Calculated properties

Mg-Zr-Ga compound MgZr2Ga2 (P4/mbm), (111) surface
functional: DFT-r2SCAN
work function φ: 4.10 eV

Mg-Co-Ni compound MgCoNi (Imma), (010) surface
functional: DFT-r2SCAN
work function φ: 3.89 eV

titanium gallium silicide (Ti2GaSi3) (Amm2), (110) surface
functional: DFT-r2SCAN
work function φ: 4.21 eV

K2BaBi3O9 (P-3m1), (01-12) surface
functional: DFT-r2SCAN
work function φ: 5.74 eV

antiperovskite Y3InC, (210) surface
functional: DFT-r2SCAN
work function φ: 3.00 eV

L21 Co2TiAl, (331) surface
functional: DFT-r2SCAN
work function φ: 4.01 eV

zirconium tin silicide (Zr5Sn3Si) (P63/mcm), (10-10) surface
functional: r2SCAN+rVV10
work function φ: 4.39 eV

Fe-Ir compound FeIr3 (Pm-3m), (221) surface
functional: DFT-r2SCAN
work function φ: 4.99 eV

strontium germanide (Sr2Ge3) (Cmcm), (010) surface
functional: DFT-r2SCAN
work function φ: 2.17 eV

scandium rhodium silicide (ScRhSi2) (Pnma), (211) surface
functional: DFT-r2SCAN
work function φ: 4.24 eV

zirconium copper silicide (Zr2CuSi4) (Cmcm), (061) surface
functional: DFT-r2SCAN
work function φ: 4.56 eV

Mg-Au-Zn compound Mg3Au2Zn (P-3m1), (10-12) surface
functional: DFT-r2SCAN
work function φ: 3.99 eV

Co-Zn compound Co4Zn (I4/m), (231) surface
functional: DFT-r2SCAN
work function φ: 4.66 eV

lithium ruthenium oxide (Li2RuO3) (C2/m), (021) surface
functional: DFT-r2SCAN
work function φ: 3.82 eV

CsCl-type PdAl, (211) surface
functional: DFT-r2SCAN
work function φ: 4.65 eV

L12 TiPd3, (110) surface
functional: DFT-r2SCAN
work function φ: 4.36 eV

Hf2ZrZnN (Cmcm), (011) surface
functional: DFT-r2SCAN
work function φ: 3.67 eV

Li2PdIn (F-43m), (110) surface
functional: DFT-PBEsol
work function φ: 3.92 eV

barium iridium boride (Ba2Ir5B4) (Fmmm), (010) surface
functional: DFT-r2SCAN
work function φ: 2.27 eV

hafnium nickel antimonide (Hf5NiSb3) (P63/mcm), (11-20) surface, spin-unpolarized
functional: DFT-r2SCAN
work function φ: 4.10 eV

SrRh2P2 (I4/mmm), (001) surface
functional: DFT-r2SCAN
work function φ: 1.64 eV

Zr4FeN2 (Cmcm), (021) surface
functional: DFT-r2SCAN
work function φ: 3.12 eV

titanium copper antimonide (Ti2CuSb3) (P-4m2), (110) surface
functional: r2SCAN+rVV10
work function φ: 4.71 eV

Mg7In5 (C2/m), (31-3) surface
functional: DFT-r2SCAN
work function φ: 3.75 eV

Ti3Zn2Al2 (Cmmm), (061) surface
functional: DFT-r2SCAN
work function φ: 4.09 eV

lanthanum zinc oxide (La4Zn2O) (I4/mmm), (112) surface
functional: r2SCAN+rVV10
work function φ: 3.26 eV

Y-Ir compound Y6Ir5 (C2/m), (001) surface
functional: r2SCAN+rVV10
work function φ: 3.58 eV

Y3CBi (Cmcm), (130) surface
functional: DFT-r2SCAN
work function φ: 3.33 eV

Th-Sc compound ThSc4 (Cmmm), (111) surface
functional: DFT-r2SCAN
work function φ: 3.48 eV

barium copper arsenide (Ba3Cu4As4) (Immm), (121) surface
functional: DFT-r2SCAN
work function φ: 3.05 eV

AlB2-type ScB2, (11-22) surface
functional: DFT-r2SCAN
work function φ: 3.67 eV
experiment: ScB2 (P6/mmm): work function = 2.9 eV (298 K)

copper zinc germanide (Cu6Zn2Ge) (Cmcm), (310) surface
functional: DFT-r2SCAN
work function φ: 4.59 eV